DFT results

CaCo2Si2 in I4/mmm was studied in r2SCAN+rVV10, where its cell volume per atom equals 14.7 A^3/atom.